DFT results

- KCoNb2O7 (potassium cobalt niobium oxide) (space group No. 26): PBE+U lattice constant a 10.92 Å, lattice constant b 5.190 Å, lattice constant c 5.271 Å
- Mn3CuV4O12 (manganese copper vanadium oxide) (space group No. 148): PBE+U lattice constant a 10.59 Å, lattice constant c 6.450 Å
- Ga3PAs2 (space group No. 156), at 2 GPa: DFT (PBE) lattice constant a 3.955 Å, lattice constant c 19.57 Å, density 4.886 g/cm³, mean distance to the nearest neighbour 2.416 Å, shortest distance from P to its first shell of neighbours 2.374 Å, longest distance from P to its first shell of neighbours 2.406 Å
- NbVZn6 (space group P4/mmm), -1.5% biaxial strain in the (001) plane: DFT (PBE) lattice constant a 3.825 Å, lattice constant c 7.846 Å, density 7.754 g/cm³, mean distance to the nearest neighbour 2.700 Å, shortest distance from V to its first shell of neighbours 2.698 Å, longest distance from V to its first shell of neighbours 2.705 Å
- NiAs-type MoN (space group P63/mmc): DFT (PBEsol) lattice constant a 2.829 Å, lattice constant c 5.651 Å, density 9.322 g/cm³, mean distance to the nearest neighbour 2.160 Å, shortest distance from N to its first shell of neighbours 2.160 Å, longest distance from N to its first shell of neighbours 2.160 Å; vs measured: MoN (hexagonal): density = 9.18 g/cm³ (theoretical density)
- Si3Ge2Sn (space group No. 44), -1.2% biaxial strain in the (001) plane: r2SCAN meta-GGA lattice constant a 3.964 Å, lattice constant b 3.984 Å, lattice constant c 17.30 Å, density 4.232 g/cm³, mean distance to the nearest neighbour 2.422 Å, shortest distance from Sn to its first shell of neighbours 2.544 Å
- CdSiNSb (space group P3m1), at 0.5 GPa: r2SCAN meta-GGA lattice constant a 3.872 Å, lattice constant c 6.494 Å, density 5.441 g/cm³, mean distance to the nearest neighbour 2.072 Å, shortest distance from Sb to its first shell of neighbours 2.572 Å, longest distance from Sb to its first shell of neighbours 2.876 Å
- Gd2IrCo2Ge5 (gadolinium iridium cobalt germanide) (space group No. 46): PBE+U lattice constant a 5.919 Å, lattice constant b 11.80 Å, lattice constant c 9.929 Å
- intermetallic Cr4Ga4Al13 (space group No. 216): DFT (PBE) lattice constant a 11.09 Å
- LiAlSe2 (lithium aluminum selenide) (space group No. 160): DFT (PBEsol) lattice constant a 3.963 Å, lattice constant c 20.06 Å, density 3.502 g/cm³, mean distance to the nearest neighbour 2.358 Å
- Co3NiSi8 (space group Cmmm), +0.8% biaxial strain in the (001) plane: DFT (PBEsol) lattice constant a 7.579 Å, lattice constant b 10.74 Å, lattice constant c 3.740 Å, density 5.020 g/cm³, mean distance to the nearest neighbour 2.303 Å, shortest distance from Ni to its first shell of neighbours 2.325 Å
- beta-MnO2 (space group P42/mnm), +0.75% uniaxial strain along [110]: DFT (PBEsol) lattice constant a 4.394 Å, lattice constant c 2.824 Å, density 5.295 g/cm³, mean distance to the nearest neighbour 1.867 Å, shortest distance from O to its first shell of neighbours 1.865 Å, longest distance from O to its first shell of neighbours 1.892 Å; vs measured: unstrained MnO2 (pyrolusite, P42/mnm): a = 4.4, c = 2.87 Å, density = 5.026 g/cm³ (specific gravity)
- ZrN (zirconium nitride) (space group No. 194), +0.8% biaxial strain in the (0001) plane: DFT (PBEsol) lattice constant a 3.190 Å, lattice constant c 5.421 Å, density 7.313 g/cm³, mean distance to the nearest neighbour 2.287 Å, shortest distance from Zr to its first shell of neighbours 2.287 Å, longest distance from Zr to its first shell of neighbours 2.287 Å; vs measured: unstrained ZrN (NaCl type, Fm-3m): density = 7.349 g/cm³ (X-ray density)
- MgGeN2 (space group No. 14), +2% biaxial strain in the (010) plane: DFT (PBEsol) lattice constant a 5.649 Å, lattice constant b 6.391 Å, lattice constant c 5.652 Å, density 4.069 g/cm³, mean distance to the nearest neighbour 1.926 Å, shortest distance from N to its first shell of neighbours 1.890 Å; vs measured: unstrained MgGeN2 (Pna21): density = 4.41 g/cm³ (X-ray density, X-ray powder diffraction)
- TiTa2Nb2N5 (titanium tantalum niobium nitride) (space group No. 12): DFT (PBEsol) lattice constant a 9.765 Å, lattice constant b 4.317 Å, lattice constant c 6.873 Å, density 10.73 g/cm³, mean distance to the nearest neighbour 2.126 Å, β of the conventional cell 134.7 °
- W6ZnSiSe6 (space group No. 174), at 3 GPa: DFT (PBE) lattice constant a 8.050 Å, lattice constant c 4.583 Å, density 10.79 g/cm³, mean distance to the nearest neighbour 2.649 Å, shortest distance from Zn to its first shell of neighbours 2.987 Å, longest distance from Zn to its first shell of neighbours 3.253 Å
- NaBaHfBiO6 (space group F-43m): r2SCAN meta-GGA lattice constant a 8.284 Å, density 7.521 g/cm³, mean distance to the nearest neighbour 2.233 Å, shortest distance from Hf to its first shell of neighbours 2.056 Å, longest distance from Hf to its first shell of neighbours 2.056 Å
- intermetallic CuAl3 (space group No. 12): r2SCAN meta-GGA lattice constant a 8.991 Å, lattice constant b 2.795 Å, lattice constant c 4.753 Å, density 4.093 g/cm³, mean distance to the nearest neighbour 2.661 Å, β of the conventional cell 101.0 °
- Zr4SiC (space group Imma), +0.8% biaxial strain in the (001) plane: DFT (PBEsol) lattice constant a 6.816 Å, lattice constant b 7.076 Å, lattice constant c 9.783 Å, density 5.702 g/cm³, mean distance to the nearest neighbour 2.344 Å, shortest distance from Si to its first shell of neighbours 2.554 Å
- intermetallic AgIn2 (space group No. 139), at 0.5 GPa: DFT (PBE) lattice constant a 3.274 Å, lattice constant c 12.84 Å, density 8.147 g/cm³, mean distance to the nearest neighbour 3.047 Å, shortest distance from In to its first shell of neighbours 3.047 Å, longest distance from In to its first shell of neighbours 3.375 Å
- Fe2O3 (iron oxide) (space group No. 167): DFT (PBEsol) lattice constant a 4.711 Å, lattice constant c 13.21 Å, density 6.265 g/cm³, mean distance to the nearest neighbour 1.871 Å, shortest distance from Fe to its first shell of neighbours 1.871 Å, longest distance from Fe to its first shell of neighbours 1.944 Å; vs measured: Fe2O3 (hexagonal, R-3c): density = 5.25 g/cm³ (298 K)
- intermetallic W4CoNi (space group No. 166), at 3 GPa: DFT (PBEsol) lattice constant a 4.204 Å, lattice constant c 17.97 Å, density 15.45 g/cm³, mean distance to the nearest neighbour 2.377 Å, shortest distance from W to its first shell of neighbours 2.365 Å, longest distance from W to its first shell of neighbours 2.998 Å
- ordered W0.75Mo0.25Te2 (space group No. 6), -1% uniaxial strain along [100]: PBE+D3(BJ) lattice constant a 6.216 Å, lattice constant b 3.493 Å, lattice constant c 13.56 Å, density 9.409 g/cm³, mean distance to the nearest neighbour 2.742 Å, shortest distance from Te to its first shell of neighbours 2.707 Å
- FeAl2F9 (iron aluminum fluoride) (space group No. 164), -2% biaxial strain in the (0001) plane: DFT (PBE) lattice constant a 5.183 Å, lattice constant c 6.646 Å, density 3.015 g/cm³, mean distance to the nearest neighbour 1.830 Å, shortest distance from Fe to its first shell of neighbours 1.942 Å, longest distance from Fe to its first shell of neighbours 1.942 Å
- Ni2In-type Cu2In, at 6 GPa: DFT (PBE) lattice constant a 4.398 Å, lattice constant c 5.274 Å, density 9.096 g/cm³, mean distance to the nearest neighbour 2.572 Å, mean distance from the Cu site to its first shell of neighbours 2.786 Å; vs measured: Cu2In (NiAs type, P63/mmc) at ambient pressure: a = 4.27, c = 5.24 Å (composition may deviate from nominal)
- FeSn3O2F10 (space group C2/m): PBE+U lattice constant a 8.988 Å, lattice constant b 6.655 Å, lattice constant c 7.969 Å, β of the conventional cell 114.7 °
- SnGe2Si2 (space group R3m): DFT (PBE) lattice constant a 4.113 Å, lattice constant c 50.49 Å, density 4.312 g/cm³, mean distance to the nearest neighbour 2.457 Å
- Al2WMo (space group C2/m), +1% biaxial strain in the (001) plane: r2SCAN meta-GGA lattice constant a 5.488 Å, lattice constant b 8.622 Å, lattice constant c 2.712 Å, density 9.020 g/cm³, mean distance to the nearest neighbour 2.701 Å, shortest distance from W to its first shell of neighbours 2.701 Å
- Cu2TlSe2O10 (space group No. 12), -3% biaxial strain in the (001) plane: DFT (PBEsol) lattice constant a 9.174 Å, lattice constant b 5.890 Å, lattice constant c 8.930 Å, density 4.955 g/cm³, mean distance to the nearest neighbour 1.770 Å, shortest distance from O to its first shell of neighbours 1.626 Å
- Ge3SSeTe (space group No. 8): DFT (PBE) lattice constant a 7.448 Å, lattice constant b 4.018 Å, lattice constant c 9.799 Å, density 5.175 g/cm³, mean distance to the nearest neighbour 2.623 Å, β of the conventional cell 92.47 °
- TiPBr, 2D form: DFT (PBEsol) lattice constant a 3.499 Å, lattice constant b 4.814 Å, mean distance to the nearest neighbour 2.467 Å, height between the outermost atoms 5.479 Å, shortest distance from P to its first shell of neighbours 2.407 Å, longest distance from P to its first shell of neighbours 2.440 Å
- ordered Si0.5Ge0.5 (space group No. 160), -0.5% biaxial strain in the (0001) plane: DFT (PBEsol) lattice constant a 7.796 Å, lattice constant c 9.624 Å, density 3.961 g/cm³, mean distance to the nearest neighbour 2.375 Å, shortest distance from Si to its first shell of neighbours 2.358 Å, longest distance from Si to its first shell of neighbours 2.398 Å